Calculated properties

DFT-LDA gives Cs2GeF2Cl4 (I4/mmm) (remark: doubtful) a hole conductivity effective mass (directional harmonic mean) of 1.823 m_e.